Calculated properties

Q: What does HSE06 give for a tin–strontium defect pair (Sn_Hf–Sr_Hf) in baddeleyite-type hafnium dioxide (charge -1, spin 1/2, about C1 symmetry, nucleus: Hf with 7 O at 2.04 to 2.21 Å, 2.17 Å from the atom with the most spin) (remark: this charge is never the stable one; the isotropic part lacks core polarization)?
A: The isotropic ¹⁷⁷Hf hyperfine coupling a is -9.62 MHz and the axial ¹⁷⁷Hf hyperfine coupling b (A∥ = a + 2b) is -0.50 MHz.